Calculated properties

VASP (PBEsol, Makov-Payne) run on Sc-adjacent fourfold vacancy in the HfO2 lattice at a Δμ(O) of −3 eV (remark: Fermi level 2 eV below the conduction edge) finished: formation energy = 2.42 eV
HSE06 hybrid DFT run on F (CN = 4) neighboring Ge and Mg (ZrO2 host, Δμ(O) = −3 eV) (remark: Fermi level 2 eV below the conduction edge) finished: formation energy = 1.64 eV
VASP (PBEsol, Makov-Payne) run on Mg-adjacent fourfold vacancy in the Y2O3 lattice at a Δμ(O) of −4.5 eV (remark: Fermi level 2 eV below the conduction edge) finished: formation energy = 1.91 eV